First-principles data

A (10-11)-oriented surface of rhombohedral barium niobium oxide (Ba2Nb15O32) in R-3 (half a plane of O termination above Nb) was studied in r²SCAN, where its electron work function equals 4.71 eV. Within r²SCAN, a (103)-oriented surface of tetragonal strontium iron cobalt germanide (SrFeCoGe2) in I-4m2 (half a plane of Fe termination above Ge) is found to have an electron work function of 3.47 eV. Within r²SCAN, the (102) surface of Sr4Sn3O10 in I4/mmm (ending in SnO2 over SrO, SrO, SnO2 and SrO) is found to have an electron work function of 4.42 eV. The (10-10) surface of SmAuSn in P63mc (ending in half a plane of Sm over AuSn) was studied in r²SCAN, where its electron work function equals 2.50 eV. Within r²SCAN, a (101)-oriented surface of alpha-TiPd (half a plane of Pd termination above Pd) is found to have an electron work function of 4.35 eV. Within r²SCAN, a (110)-oriented surface of orthorhombic silver palladium fluoride (AgPdF5) in Immm (F termination above AgPdF2) is found to have an electron work function of 7.06 eV. Within r²SCAN, a (210)-oriented surface of orthorhombic MoRuP (P termination above Mo) is found to have an electron work function of 4.55 eV. Within r²SCAN, a (11-20)-oriented surface of hexagonal samarium manganese phosphide (Sm2Mn12P7) in P-6 (P termination above Mn) is found to have an electron work function of 3.42 eV. The (10-11) surface of Mg2Ni3Rh in R-3m (ending in Ni over Mg) was studied in r²SCAN, where its electron work function equals 3.60 eV. A (001)-oriented surface of tetragonal CaLaCuAl7 intermetallic in P4mm (Ca termination above Al) was studied in r²SCAN, where its electron work function equals 2.44 eV. Within r²SCAN, a (001)-oriented surface of tetragonal Pt3AgZn2 intermetallic in P4/mmm (Pt termination above Zn) is found to have an electron work function of 5.54 eV. The (0001) surface of Hf2Ti3N4 in P-3m1 (ending in Ti over N and Hf) was studied in r²SCAN, where its electron work function equals 4.71 eV.